formula  space group  case  theory  remark  result
rocksalt cadmium telluride  Fm-3m, #225  -4.5% biaxial strain in the (001) plane  rSCAN  -  DOS near E_F (about ±0.2 eV) 0.265 states/eV per atom; ⟨v_F⟩ 6.449 10⁵ m/s; strain energy 40.36 meV per atom; mean in-plane stress σ_∥ (positive = tensile) -5.710 GPa
Sr2ScMnO5F  Pmmm  -  DFT-PBEsol  not the ground state  net spin moment 0.3 μ_B/atom
carbon (C)  Fmmm, #69  +2% uniaxial strain along [100], other dimensions held  DFT (LDA)  -  strain energy 9.953 meV per atom; uniaxial stress (tension positive) 21.50 GPa
CaMn2Sb2  P-3m1, #164  at 6 GPa  DFT-PBE  -  relative change in volume ΔV/V_0 -10.69 %
molybdenum diselenide (MoSe2)  -  two-dimensional crystal, +2% biaxial strain in its plane  DFT-r2SCAN  -  strain energy 10.73 meV per atom; avg. in-plane σ_2D (tension > 0) 2.708 N/m
Ti4CdAlC2  P-6m2  +0.8% biaxial strain in the (10-10) plane  DFT-PBEsol  -  length of lattice vector c 14.11 angstrom; crystallographic density D_x 5.162 g/cm3; mean nearest-neighbour distance 2.308 angstrom; shortest Cd–neighbor distance in the first coordination shell 3.048 angstrom; distance from Cd to its farthest first-shell neighbor 3.074 angstrom; strain component in the direction normal to (10-10) -0.378 %
MoWN2  P-6  on the lattice of ZrWN2  DFT-r2SCAN  -  DOS near E_F (about ±0.4 eV) 0.861 states/eV per atom
Ti3Al3C5  P63/mmc, #194  -  SevenNet-0 (machine-learned potential)  -  second-order elastic constant C44 119.1 GPa; VRH Poisson's ratio 0.255; aggregate compressional wave velocity V_P 9.459 km/s; isotropic aggregate V_S 5.425 km/s; Debye temperature Θ_D from the average sound velocity 810.8 K
CsSnBrCl2 perovskite  P4/mmm, #123  -  PET-MAD-S 1.6 (machine-learned potential)  -  second-order elastic constant C44 5.19 GPa
strontium nitride chloride (Sr2NCl)  R-3m, #166  +2% biaxial strain in the (0001) plane, other dimensions held  DFT-PBEsol  without LO-TO splitting  ω_max(Γ) 367 cm⁻¹
In2GaAlAs4  Pmm2, #25  on the lattice of In2GaAlSb4  r2SCAN0  -  computed E_g^dir 0.720 eV
KMnP3O9  P-6c2, #188  -  PBE+U  -  maximum local spin moment 4.670 μB
CdZn2O3  Cmc21  -1% biaxial strain in the (001) plane  DFT-PBE  -  strain energy 1.490 meV per atom; mean in-plane stress σ_∥ (positive = tensile) -1.687 GPa
Zn6GaAl3O12  Cm, #8  -1% biaxial strain in the (001) plane  DFT-r2SCAN  -  hole effective mass (harmonic mean over directions) 1.326 m_e; strain energy 1.598 meV per atom; mean in-plane stress σ_∥ (positive = tensile) -2.289 GPa
BST50 (BaSrTi2O6)  Fm-3m, #225  +1.5% biaxial strain in the (001) plane, other dimensions held  DFT-r2SCAN  -  strain energy 6.771 meV per atom; mean in-plane stress σ_∥ (positive = tensile) 6.057 GPa
Ta3Nb3Si4  Amm2, #38  -0.8% biaxial strain in the (001) plane  DFT-PBE  -  computed band-gap energy 0.0 eV
HfTi3Si4  Pmmm, #47  +4.5% biaxial strain in the (010) plane  LAK  doubtful: the k-mesh, or the interpolation on it, may be too coarse  DOS near E_F (about ±0.2 eV) 0.455 states/eV per atom
InAlAs2  F-43m, #216  -  PBE0  -  computed band-gap energy 2.2 eV
AlBN2  Pmm2  at 1 GPa  DFT (LDA)  -  CBM effective mass 0.51 m_e
NiTeSe  P3m1  +2% uniaxial strain along [0001]  DFT-PBEsol  -  average lateral strain -0.372 %
SnPtS4  P3m1, #156  -  PET-OMat-S+D3(BJ) (machine-learned potential)  without LO-TO splitting  ω_max(Γ) 366 cm⁻¹
BaZrTe6  Amm2, #38  +3% biaxial strain in the (001) plane, other dimensions held  PBE+D3(BJ)  -  DOS near E_F (about ±0.2 eV) 0.484 states/eV per atom; strain energy 22.50 meV per atom; mean in-plane stress σ_∥ (positive = tensile) 3.490 GPa
HfPtSi  Pnma  +3% uniaxial strain along [001], other dimensions held  PET-OMat-S+D3(BJ) (machine-learned potential)  -  strain energy 15.24 meV per atom; uniaxial stress (tension positive) 9.891 GPa
SrAl2B2Se7  R32  -  DFT-r2SCAN  -  E_f -0.8 eV per atom
KNaMg2As2  P4mm, #99  +1.5% biaxial strain in the (100) plane  PET-OMAD-S (machine-learned potential)  -  strain energy 2.384 meV per atom; mean in-plane stress σ_∥ (positive = tensile) 0.970 GPa
Hg4CdSeTe4  I-4  on the lattice of Hg4ZnSeTe4  DFT-r2SCAN  -  mean nearest-neighbour distance 2.727 angstrom; average distance from the Cd site to its 4 nearest neighbors 2.793 angstrom
titanium aluminide (TiAl)  P-6m2, #187  -  AM05  -  DOS near E_F (about ±0.2 eV) 1.239 states/eV per atom; ⟨v_F⟩ 2.980 10⁵ m/s
WMoSe3Te  -  sheet, +1.5% uniaxial strain in its plane, at right angles to a shortest lattice vector, other dimensions held  DFT-PBE  doubtful  conduction band minimum below the vacuum level 4.1 eV
CoNi3Al4  R3  -  DFT-PBEsol  -  V/N 12 Å3/atom
V2TaNbO8  C2/m  -  optB88-vdW  -  DOS near E_F (about ±0.4 eV) 0.546 states/eV per atom; spin polarisation near the Fermi level 85.85 %; maximum local spin moment 1.635 μB
YSc2N3  P-3m1  -1% biaxial strain in the (10-10) plane  DFT-PBEsol  -  V/N 12 Å3/atom
Li2BiSbO6  P4/m, #83  -  DFT (LDA)  doubtful: the gap is so narrow that the bands may be inverted  CBM effective mass 0.25 m_e